[MACE-MPA-0 (machine-learned potential)] rhombohedral RhCu3Al3 (space group No. 160): ΔHf = -0.16 eV per atom
[HSE06] Nb2TaSiGe5 (space group C2), -1.2% biaxial strain in the (001) plane: atomic volume = 15.4 Å³ per atom